DFT results

r2SCAN predicts that Cl impurity at the (11-21) symmetric tilt boundary with [1-100] tilt axis in hexagonal close-packed Ru (substituting on the most compressed Ru site, one solute atom per 0.84 nm²) (remark: this method missed its lab check) has an energy of the segregated solute minus that of the solute on a substitutional site in bulk Ru of -0.22 eV.